Calculated properties

| Formula | Case | Method | Remark | Initial-state As 3d BE shift vs. the perfect crystal (avg. of 3 atoms, 3.3 Å from defect center) [eV] | Initial-state As 3d BE shift vs. the perfect crystal (avg. of 5 atoms, 4.0 Å from defect center) [eV] | Initial-state As 3d BE shift vs. the perfect crystal (avg. of 3 atoms, 4.7 Å from defect center) [eV] |
|---|---|---|---|---|---|---|
| zinc-blende gallium monoarsenide | nitrogen-magnesium pair (N$_\text{As}$–Mg$_\text{Ga}$), q = -1 | r²SCAN | such values missed their lab check; one k-point can split like atoms by about 0.3 eV | -0.71 | -0.20 | -0.17 |